DFT results

Within r2SCAN meta-GGA, W diffusion along the Σ11 (113)[1-10] symmetric tilt grain boundary in bcc Mo (remark: this method missed its lab check) is found to have a relative energy of substitutional W, referenced to the most stable W state there of 0.00 eV and a relative stability of the W interstitial/interstitialcy (energy above the lowest-energy W state there) of 1.15 eV.